monoclinic ZnSiPSb [Cc]
functional: HSE06 hybrid DFT
calculated band gap: 1.46 eV

Y2AgSn [P4/mmm]
functional: HSE06 hybrid DFT
calculated band gap: 0.00 eV

AlB2-type LuB2 [P6/mmm]
functional: HISS
calculated band gap: 0.00 eV

Zn2PbSeS3 [Cm]
functional: GW (G0W0 from PBEsol)
calculated band gap: 1.33 eV

MgZn2SeTe2 [P3m1]
functional: HSE06 hybrid DFT
calculated band gap: 1.55 eV

Gd3GaO [Pm-3m], -2.4% uniaxial strain along [001]
functional: HSE06 hybrid DFT
remark: not the ground state
calculated band gap: 0.00 eV

rhombohedral MgCdZn5Se7 [R3m]
functional: r2SCAN meta-GGA
calculated band gap: 1.64 eV

Hf8Rh2AgAu [I4/mmm], -3% biaxial strain in the (110) plane
functional: HISS
calculated band gap: 0.00 eV

trigonal MgZn5Se4Te2 [P31m]
functional: TASK
calculated band gap: 2.94 eV

rhombohedral Sn3GeSi6 [R3m]
functional: r2SCAN meta-GGA
remark: doubtful: the gap is so narrow that the bands may be crossed or inverted
calculated band gap: 0.10 eV

zincblende zinc sulfide, under biaxial strain of +2% in the (110) plane
functional: evGW0@r²SCAN
calculated band gap: 3.50 eV
observed: unstrained ZnS (zinc blende, F-43m): band gap = 3.68 eV (direct, bulk)

Li3H2F [P-3m1]
functional: HSE06 hybrid DFT
calculated band gap: 5.45 eV